Simulation summary

When an O atom (bonded to 2 Ga and 1 Zn; 3.45 Å from the defect) at interstitial H (charge +1; as a hydroxyl; nearest metals Zn at 2.4 Å, Zn at 2.5 Å, In at 2.7 Å, Ga at 3.5 Å and In at 3.6 Å) in amorphous InGaZnO4 of low density (5.24 g/cm³) is calculated with HSE06 on r²SCAN geometries (remark: such values missed their lab check; a learned potential made the glass), the C_Q(¹⁷O) is -6.05 MHz.